rhombohedral Ti3Co4Cu (space group R-3m, rhombohedral), Pt_Co center (next to 6 Co, 3 Cu and 5 Ti), 1 in 16 by r²SCAN+rVV10 => DOS within ~0.4 eV of E_F 0.597 states/eV per atom, electron spin polarization in an energy window around E_F 11.79 %, total magnetic moment per cell 6.772 μB, maximum spin magnetic moment on a single atom 1.171 μB
face-centered cubic palladium, Re_Pd center, 12.5% Re by DFT-r2SCAN => DOS within ~0.4 eV of E_F 1.167 states/eV per atom, electron spin polarization in an energy window around E_F 6.06 %, maximum spin magnetic moment on a single atom 1.261 μB
Mg2ZrPt3 (space group P-3m1), neutral Zr-on-Pt antisite (next to 4 Mg and 4 Zr), 36-atom cell by r²SCAN+SOC => DOS within ~0.4 eV of E_F 0.550 states/eV per atom
monoclinic ordered Al0.125In0.875P0.25Sb0.75 (space group Pm, monoclinic) by DFT-PBEsol => volume per atom 31.4 Å^3/atom
wurtzite indium monobismuthide(11-20) slab, 7.1 Å film by DFT-HSE06 => computed minimum direct energy gap 1.100 eV
tetragonal Cs2RuO2Cl4 (space group I4/mmm, tetragonal) by DFT-PBEsol => volume per atom 28.3 Å^3/atom
orthorhombic ordered Mn2Co3Si0.5Ge0.5 (space group Amm2, orthorhombic) by DFT-r2SCAN => mean interatomic distance between germanium and its 8 nearest neighbouring atoms 2.436 Å
rhombohedral Ba2BiTaO6 (space group R-3, rhombohedral), As_Bi center, 1 in 7 by DFT-r2SCAN (remark: doubtful: the cells may differ in a second way, such as a distortion that only some of them made, so their differences needn't come from the stated change) => lattice parameter a 6.076 Å, unit-cell edge length c 14.76 Å, mean dopant-site bond length (CN = 6) 2.326 Å, change in cell volume per atom 0.068 %
monoclinic Zr3TiMoC5 (space group Cm, monoclinic), V_C× center (site 2 of 5), 30-atom cell by DFT-r2SCAN => DOS within ~0.4 eV of E_F 0.311 states/eV per atom
rhombohedral Pt2AuCu(11-20) slab (space group R-3m, rhombohedral), 12.4 Å film by DFT-HSE06 (remark: doubtful: it includes the strain energy of another functional's geometry) => surface formation energy 1.69 J m⁻²
monoclinic ordered In0.5Al0.5P0.5As0.5 (space group Cm, monoclinic) by DFT-PBEsol => formation enthalpy -0.34 eV/atom
rhombohedral ScIn2CrS6 (space group R3, rhombohedral), Cr_Sc× center, 40-atom cell, from the pure elements by MS-PBEl (remark: doubtful: it includes the strain energy of another functional's geometry) => defect formation energy 3.03 eV
rhombohedral Sc5Ti3N8 (space group R-3m, rhombohedral), V_N× center (next to 3 Sc and 3 Ti), 32-atom cell, from the pure elements by DFT-PBEsol => defect formation energy 3.62 eV
Ag3Te (space group I4/mmm), (100) surface, 6.4 Å film by DFT-HSE06 (remark: doubtful: it includes the strain energy of another functional's geometry) => surface formation energy 0.49 J m⁻²
tetragonal CuTa2Sb3 (space group P-4m2, tetragonal) by WC => DOS within ~0.4 eV of E_F 0.529 states/eV per atom
monoclinic Cu2CdSiSSe3 (space group Cm, monoclinic) by DFT-r2SCAN => lattice parameter a 8.001 Å, unit cell dimension b 8.030 Å, unit-cell edge length c 6.657 Å
fergusonite lanthanum orthoniobate (space group C2/c, monoclinic), Lu_Nb center, 1 in 4 by AM05 => total magnetic moment per cell 2 μB, maximum spin magnetic moment on a single atom 0.486 μB
trigonal TiNbNi2Zn2 (space group P-3m1, trigonal) by DFT-r2SCAN => lattice parameter a 4.253 Å, unit-cell edge length c 5.117 Å, volumetric mass density 8.057 g/cm³, mean nearest-neighbour distance 2.490 Å, shortest interatomic distance 2.456 Å
rhombohedral BaHfP2(11-20) slab (space group R-3m, rhombohedral), 5.8 Å film by PET-OMat-S (machine-learned potential) => surface formation energy 0.86 J m⁻²
δ-yttrium(II) hydride by DFT-r2SCAN => bulk modulus K 85 GPa; vs measured: bulk modulus = 86.4 GPa
monoclinic ordered Sc2PSe0.5S0.5 (space group C2/c, monoclinic) by DFT-HSE06 => formation enthalpy -1.88 eV/atom
tetragonal AuAl (space group P4/nmm, tetragonal) by PET-OMAD-S (machine-learned potential) => formation enthalpy -0.42 eV/atom; vs measured: AuAl (phase not stated): formation enthalpy = -77.4 kJ/mol (assumed ordered)
orthorhombic CoNi3Al3 (space group Imm2, orthorhombic) by BLYP => DOS within ~0.2 eV of E_F 0.872 states/eV per atom, electron spin polarization in an energy window around E_F -41.17 %, maximum spin magnetic moment on a single atom 0.834 μB
orthorhombic MgGa (space group Cmcm, orthorhombic), In_Mg center, 1 in 12 by DFT-r2SCAN => lattice parameter a 4.053 Å, unit cell dimension b 9.630 Å, unit-cell edge length c 4.069 Å, mean dopant-site bond length (CN = 7) 2.923 Å, change in cell volume per atom 0.970 %
rhombohedral RhTeS2 (space group R-3m, rhombohedral) by DFT-HSE06 => DOS within ~0.2 eV of E_F 0.247 states/eV per atom, avg. Fermi velocity v_F 7.213 10⁵ m/s
Na2AgTlCl6 (space group R3), Pb substituting for Tl, 1 in 4 by MVS => computed largest energy gap near the Fermi level 2.324 eV, computed energy separation between the highest filled and lowest empty states 0.000 eV
monoclinic PtCuAl4(001) slab (space group C2/m, monoclinic), 21.1 Å film by DFT-PBEsol => surface formation energy 1.91 J m⁻²
HfSn2S6, Bi_Sn center in a sheet, 1 in 8 by DFT-HSE06 => computed largest energy gap near the Fermi level 0.828 eV, maximum spin magnetic moment on a single atom 0.099 μB
orthorhombic Ti2MoAl3(100) slab (space group Cmmm, orthorhombic), 8.1 Å film by r²SCAN+SOC => DOS within ~0.2 eV of E_F 0.558 states/eV per atom
rhombohedral RaB2SnO6 (space group R-3, rhombohedral), N_O center, 1 in 18 by DFT-r2SCAN (remark: doubtful: the cell isn't fully relaxed) => energy of substitution 4.80 eV
monoclinic Pd8PtTe6 (space group Cm, monoclinic), close pair by HISS => DOS within ~0.4 eV of E_F 0.413 states/eV per atom
hexagonal MnAuCu6 (space group P-6m2, hexagonal), V_Cu× center (site 1 of 2), 24-atom cell, from the pure elements by DFT-PBEsol (remark: not the ground state) => defect formation energy 1.03 eV